DFT results

Q: What does LAK on r²SCAN geometries give for an In atom (bonded to 5 O; 3.43 Å from the defect) at an O vacancy holding one H (charge -1; as H on metal; the missing O was bonded to 2 In and 1 Zn; nearest metals In at 1.6 Å, In at 1.8 Å, Zn at 2.2 Å, Zn at 2.6 Å and In at 3.4 Å) in InGaZnO4 in a low-density amorphous state at 5.24 g/cm³ (remark: such values missed their lab check, which had only other elements; a learned potential made the glass; metals trap two of the electrons, and in HSE06 such forms are almost never as stable as charge +1)?
A: The quadrupole coupling constant C_Q of ¹¹⁵In is 102 MHz.